With PBE0, we obtain for monoclinic carbon dioxide (CO2) (Cc) a calculated smallest direct gap of 10.44 eV.
Calculations on Cs4Rb2SbP (P-6m2) with DFT (PBEsol) yield an elastic constant C44 of 3.98 GPa, a Poisson's ratio (Hill average) of 0.323, a longitudinal speed of sound in a polycrystal of 2.136 km/s, a transverse speed of sound in a polycrystal of 1.093 km/s and an elastic Debye temperature of 101.4 K.
With DFT-LDA, we obtain for CSe2 (P42/mnm) (at 2 GPa) (remark: doubtful) a hole mass (harmonic mean over directions) of 0.621 m_e.
Calculations on RbCaVI2Cl4 (C2) (spins alternating (110) planes) with DFT (PBEsol) yield a magnetic moment of 0.00 μB/atom.
With DFT (PBEsol), we obtain for monoclinic Ba2Pd2Ag (C2/c) an elastic Debye temperature of 175.0 K.
With LMBJ, we obtain for β-tridymite silicon dioxide (P6_3/mmc) (shear strain of +3.6% between the [1-100] and [0001] directions) an electron effective mass of 0.59 m_e. In experiments on SiO2 (amorphous), the electron mass is 0.5 m_e (film, tunnelling effective mass, thermally grown thin oxide, Fowler-Nordheim tunnelling).
With LAK, we obtain for Mg6SnAl (P4/mmm) a density of states within about 0.2 eV of the Fermi level of 0.396 states/eV per atom.
With DFT (PBEsol), we obtain for tetragonal MnNi5P (P4/mmm) a lattice constant a of 3.553 Å, a lattice constant c of 6.175 Å, a density of 8.081 g/cm³ and a mean distance to the nearest neighbour of 2.295 Å.
Calculations on V4Mo3Co (P4/mmm) with DFT (PBEsol) (remark: doubtful: two programs disagree under PBEsol) yield a refractive index at 589 nm of 3.479, an extinction coefficient at 589 nm of 4.206 and an extinction coefficient at 193 nm of 2.721.
Calculations on trigonal Ca2PbBr6 (P-31m) with rev-vdW-DF2 yield a lowest optical phonon at the zone centre (negative if imaginary) of 16.87 cm⁻¹.
With MGGAC, we obtain for monoclinic KAgO2 (C2/c) a calculated smallest direct gap of 2.087 eV.
With DFT (r2SCAN), we obtain for monoclinic FrHgCu2S2 (C2/m) a calculated band gap of 0.00 eV.
Calculations on rhombohedral Au2InSn (R-3m) with DFT-LDA (remark: doubtful: it includes the strain energy of another functional's geometry) yield an energy relative to the Pmmn structure of 93.07 meV/atom.
With DFT (r2SCAN), we obtain for rhombohedral KNaLiAg3P2 (R3m) (fixed KNaLiAu3P2 cell) a median energy of the optical transitions of 3.120 eV.
With M06-SX, we obtain for triclinic C14H22CuN4 (P-1) a calculated band gap of 3.89 eV.
Calculations on NpNi2Si2 (I4/mmm) with DFT (PBEsol) yield a density of 9.479 g/cm³, a mean distance to the nearest neighbour of 2.424 Å, a lattice constant a of 3.868 Å, a lattice constant c of 9.618 Å and a mean distance from the Si site to its 5 nearest neighbours of 2.303 Å. In experiments on it, a = 3.935, c = 9.466 Å (ThCr2Si2 type).